a-Ga-Zn-O (cation ratio Ga:Zn = 1:1), mean spectrum of 8 random O atoms, quenched sample no. 7, free of defects, convolved with a 1 eV broadening function, energies calibrated on the observed peak of ZnO
functional: LAK with a full core hole on r2SCAN geometries
remark: such values missed their lab check; a learned potential made the glass
onset energy of the oxygen K-edge NEXAFS spectrum at the 0.25 Mb level: 532.32 eV
center of mass of the O K-edge XAS spectrum between 528 and 548 eV: 538.61 eV
O K-edge absorption peak energy (single peak): 534.7 eV

low-density a-InGaZnO$_4$ (ρ = 4.75 g/cm³), O atom (neighbours Ga at 1.85 Å (which has 4 O), Zn at 1.94 Å (4 O), Zn at 2.00 Å (4 O)), defect-free quenched model 5 in its rearranged, lower-energy state, convolved with a 1 eV broadening function, energy axis calibrated on the observed ZnO peak
functional: LAK with a full core hole on r2SCAN geometries
remark: such values missed their lab check; a learned potential made the glass
onset energy of the oxygen K-edge NEXAFS spectrum at the 0.25 Mb level: 531.47 eV
center of mass of the O K-edge XAS spectrum between 528 and 548 eV: 538.44 eV
energy position of peak 1 of 3 in the O K-edge X-ray absorption near-edge structure: 533.1 eV
energy position of oxygen K-edge XANES peak 2 of 3: 536.1 eV
O K-edge absorption peak energy (3rd of 3 peaks): 545.5 eV